Calculated properties

Q: What does DFT-r2SCAN give for rhombohedral In$_{5}$N$_{3}$As$_{2}$ (space group R-3m, #166)?
A: The mean atomic volume is 16 Å³/atom.

Task: estimate the DFT-r2SCAN result for MnCuF6 (space group R-3) (with the lattice vectors of MnAgF6).
Answer: min. optical phonon freq. at Γ (imag. as negative) -1344 cm^-1

Q: What does BEEF-vdW give for monoclinic SnInAu (space group P2/m, #10)?
A: The mean atomic volume is 25 Å³/atom.

Task: estimate the DFT-r2SCAN result for tetragonal ScLaSi (space group P4/nmm, #129).
Answer: ρλ along the c-axis 14.08 10⁻¹⁶ Ω m²

Task: estimate the rVV10 result for trigonal Sn$_{2}$Sb$_{2}$Te$_{5}$ (space group P-3m1, #164).
Answer: min. optical phonon freq. at Γ (imag. as negative) 26.65 cm^-1

Q: What does DFT-PBEsol give for tetragonal Al$_{3}$P$_{2}$Bi (space group P-4m2, #115) (remark: doubtful: the gap is so narrow that the bands may be crossed or inverted)?
A: The theoretical band gap is 0.1 eV.

Task: estimate the DFT-r2SCAN result for trigonal SnSi$_{3}$ (space group P-3m1, #164) (+1.5% uniaxial strain parallel to [0001]).
Answer: mean transverse strain ε$_{trans}$ -0.211 %

Task: estimate the PET-MAD-S 1.6 (machine-learned potential) result for trigonal Al$_{2}$In$_{2}$PAs$_{3}$ (space group P3m1, #156).
Answer: min. optical phonon freq. at Γ (imag. as negative) 43.45 cm^-1